Computed values

Compound	Symmetry	Case	Theory	Result
w-aluminum nitride	-	-	vdW-DF-cx	conduction-band effective mass 0.36 m_0
SrNiPdGaSi	Pma2, #28	(2+2) SL	PBEsol	DOS within ~0.4 eV of EF 0.607 states/eV per atom
Ca2Ni3CuSi2	P3m1, #156	-	HSE06	calculated band gap Eg 0.00 eV
CaFeRuNi3	P6/mmm, #191	(1+1) SL	PBEsol+DMFT	largest screened d-shell local moment in the paramagnetic phase 2.486 μ_B; maximum equal-time d-shell moment 2.683 μ_B
ZrMnGeC	P-6m2, #187	-	PBEsol	magnetic moment 0.27 μB per atom
GdRh3C	Pm-3m, #221	-	PBEsol+U+SOC	DOS within ~0.4 eV of EF 0.294 states/eV per atom; highest spin magnetic moment among all atomic sites 6.852 μ_B; maximum magnitude of the site-projected orbital moment 0.005 μ_B
Ca2ZrSiO6	P4/mmm, #123	(2+2) SL	HSE06+BSE	BSE refractive index at 589 nm 2.108
TiPdAu	Cmmm, #65	(1+1) SL	r2SCAN	atomic volume 16.0 A^3/atom
PuRh3B2	P6/mmm	-	r2SCAN	DOS within ~0.4 eV of EF 0.647 states/eV per atom; degree of spin polarisation around EF 54.09 %; highest spin magnetic moment among all atomic sites 5.379 μ_B
CoIrAl2	P4/mmm, #123	(4+4) SL	PBEsol	atomic volume 12.4 A^3/atom
Mg2Cd2Hg2S4TeSe	Cm	1 + 1 superlattice	HSE06	conduction-band effective mass 0.16 m_0
CoSe	-	sheet, two layers, turned 180°, Se over Co	HSE06	calculated band gap Eg 0.00 eV